Computed values

LDA run on Janus SnSSe [P3m1], sheet, 2 layers (remark: doubtful) finished: ionisation energy = 6.6 eV
r²SCAN+rVV10 run on MnTiF6 [Fm-3m], (001) surface, 11.9 Å film finished: ionisation energy = 6.6 eV
PBEsol+D3 run on SnGe4Si [No. 8], (010)-oriented surface, 8.2 Å thick hydrogen-passivated film finished: ionisation energy = 4.4 eV
r²SCAN run on In5N2PAs2 [No. 160], (11-20)-oriented surface, 5.9-Å-thick slab finished: ionisation energy = 5.2 eV
vdW-DF-cx run on ThSe2Cl2 [No. 12], 2D sheet, N = 2 layers finished: ionisation energy = 5.9 eV
HISS run on MgAl2Se4, 2D sheet finished: ionisation energy = 5.8 eV
r²SCAN+rVV10 run on BeGeN2 [Pna21], (010) surface, 5.9 Å film finished: ionisation energy = 6.3 eV
r²SCAN run on RaAs2O6 [No. 162], (10-11)-oriented surface, 7.0-Å-thick slab finished: ionisation energy = 6.2 eV